DFT results

According to DFT-PBEsol, Mg4SSe3 (Pm-3m) (-1% strain applied along the [001] axis) has an energy relative to the unstrained cell of 0.756 meV/atom and a uniaxial stress, positive in tension of -1.240 GPa.
According to DFT-PBEsol, Al3NP2 (P3m1) (-3% biaxial strain in the (0001) plane) has an energy relative to the unstrained cell of 19.93 meV/atom and a mean in-plane stress, positive in tension of -6.591 GPa.
At the rVV10 level, K2ThBr6 (P-31m) (-1% strain applied along the [11-20] axis) shows an energy relative to the unstrained cell of 0.139 meV/atom and a uniaxial stress, positive in tension of -0.114 GPa.
According to DFT-PBEsol, AuCuAl2Se4 (I-4) ([100]–[001] shear strain: +2.25%) has an energy relative to the unstrained cell of 0.896 meV/atom and a shear stress of 0.579 GPa.
At the DFT (r2SCAN) level, LiBa4CuC2O10 (I-42m) (-0.75% uniaxial strain along [100]) shows an energy relative to the unstrained cell of 0.315 meV/atom and a uniaxial stress, positive in tension of -0.967 GPa.
According to GFN1-xTB (tight binding), B20 CoSi (P2_13) (+3% axial strain along [111] at fixed cross-section) has an energy relative to the unstrained cell of 8.395 meV/atom and a uniaxial stress, positive in tension of 7.412 GPa.
According to MACE-MPA-0 (machine-learned potential), B2 MnPd ((001) in-plane biaxial strain of +2.4%) (remark: not the ground state) has an energy relative to the unstrained cell of 4.522 meV/atom and a mean in-plane stress, positive in tension of 2.179 GPa.
According to optPBE-vdW, HfZrPtSe6 (P3m1) ((0001) in-plane biaxial strain of +1%) has an energy relative to the unstrained cell of 2.050 meV/atom and a mean in-plane stress, positive in tension of 1.310 GPa.
At the DFT-PBEsol level, wurtzite BeO (-0.75% strain applied along the [0001] axis) shows an energy relative to the unstrained cell of 0.599 meV/atom and a uniaxial stress, positive in tension of -3.368 GPa.
According to PET-OMat-S (machine-learned potential), BaTiF6 (R-3m) (+2.4% uniaxial strain along [11-20], other dimensions held) has an energy relative to the unstrained cell of 1.866 meV/atom and a uniaxial stress, positive in tension of 1.554 GPa.
According to SCAN+rVV10, cinnabar (HgS) (P3221) (-0.75% uniaxial strain along [0001]) has an energy relative to the unstrained cell of 0.171 meV/atom and a uniaxial stress, positive in tension of -0.283 GPa.
At the MACE-MPA-0 (machine-learned potential) level, VO (P4/nmm) (+2.25% shear strain between [100] and [001]) (remark: doubtful: it relaxed to a cell whose proportions differ from the given one's by over 8%) shows an energy relative to the unstrained cell of 0.927 meV/atom and a shear stress of 1.214 GPa.